Simulation summary

Within DFT-r2SCAN, hexagonal NbSnS$_{2}$ [P6$_{3}$/mmc] is found to have a density of states at the Fermi energy of 0.28 per eV per atom. cubic AlGaLaCa [F$\bar{4}$3m] was studied in DFT-r2SCAN, where its density of states at the Fermi energy equals 0.64 per eV per atom. orthorhombic Ag$_{2}$NiLa [Cmcm] was studied in DFT-r2SCAN, where its density of states at the Fermi energy equals 0.49 per eV per atom. La2MgRhO6 [P-1] was studied in DFT-r2SCAN, where its density of states at the Fermi energy equals 0.29 per eV per atom. hexagonal Ga$_{3}$Cu$_{2}$Sr [P6/mmm] was studied in DFT-r2SCAN, where its density of states at the Fermi energy equals 0.26 per eV per atom. Within DFT-r2SCAN, monoclinic TiSc$_{5}$As$_{6}$ [C2/m] is found to have a density of states at the Fermi energy of 0.24 per eV per atom. Y4ScS4 [I4/m] was studied in DFT-r2SCAN, where its density of states at the Fermi energy equals 0.63 per eV per atom. Within DFT-r2SCAN, orthorhombic GaMgSr$_{3}$ [Cmcm] is found to have a density of states at the Fermi energy of 0.69 per eV per atom. Within DFT-r2SCAN, tetragonal ScSr$_{2}$O$_{4}$ [I4/mmm] is found to have a density of states at the Fermi energy of 0.59 per eV per atom. Within DFT-r2SCAN, YRuGa3 [Pm-3m] is found to have a density of states at the Fermi energy of 0.33 per eV per atom. Within DFT-r2SCAN, La11Pt4Ga9 [Cmmm] is found to have a density of states at the Fermi energy of 0.54 per eV per atom. Within DFT-r2SCAN, orthorhombic GaZnCu$_{14}$ [Amm2] is found to have a density of states at the Fermi energy of 0.31 per eV per atom. Within r²SCAN+rVV10, monoclinic CuK$_{2}$Te$_{2}$ [C2/m] is found to have a density of states at the Fermi energy of 0.28 per eV per atom. rhombohedral In$_{3}$Ca$_{4}$ [R$\bar{3}$m] was studied in DFT-r2SCAN, where its density of states at the Fermi energy equals 0.45 per eV per atom. Within DFT-r2SCAN, tetragonal ordered BaMg$_{1.5}$Zn$_{0.5}$Sn$_{2}$ [P$\bar{4}$m2] is found to have a density of states at the Fermi energy of 0.21 per eV per atom. tetragonal Ce$_{2}$AsTe$_{3}$ [P$\bar{4}$m2] was studied in r²SCAN+rVV10, where its density of states at the Fermi energy equals 0.31 per eV per atom. tetragonal Au$_{6}$CrMg [P4/mmm] was studied in DFT-r2SCAN, where its density of states at the Fermi energy equals 0.34 per eV per atom. cubic Cu$_{4}$RhSc [F$\bar{4}$3m] was studied in DFT-r2SCAN, where its density of states at the Fermi energy equals 0.61 per eV per atom. Within DFT-r2SCAN, hexagonal InCuLu [P$\bar{6}$2m] is found to have a density of states at the Fermi energy of 0.32 per eV per atom. tetragonal Nb$_{2}$Ge [I4/mcm] was studied in DFT-r2SCAN, where its density of states at the Fermi energy equals 0.62 per eV per atom. cubic AlIrNiSc [F$\bar{4}$3m] was studied in DFT-r2SCAN, where its density of states at the Fermi energy equals 0.59 per eV per atom. Within DFT-r2SCAN, monoclinic Zn$_{2}$NiMg$_{2}$ [C2/c] is found to have a density of states at the Fermi energy of 0.35 per eV per atom. Within DFT-r2SCAN, tetragonal Ga$_{2}$Ag$_{4}$Sr [P4$_{2}$/mnm] is found to have a density of states at the Fermi energy of 0.36 per eV per atom. Within DFT-r2SCAN, orthorhombic MnCrB$_{4}$ [Immm] is found to have a density of states at the Fermi energy of 0.27 per eV per atom.